DFT results

compound, space group, method, remark, B/G, longitudinal sound velocity vL [km/s], shear-wave speed cs [km/s], mean sound velocity vm [km/s], Debye temperature [K], "κph,min [W/mK]"
Mg₂HgZnS₄, I-42m, DFT-r2SCAN, -, 2.87, 4.78, 2.33, 2.62, 276, 0.66
CuZn2AlSe4, I-42m, DFT-r2SCAN, -, 2.22, 4.66, 2.47, 2.77, 293, 0.68
Y5AgSe4, C2/m, DFT-r2SCAN, "metallic, and in good metals electrons carry most of the heat", 1.88, 4.63, 2.58, 2.88, 295, 0.65
Sr₂CuZn₂P₃, P6₃/mmc, DFT-r2SCAN, -, 1.45, 5.40, 3.24, 3.59, 390, 0.88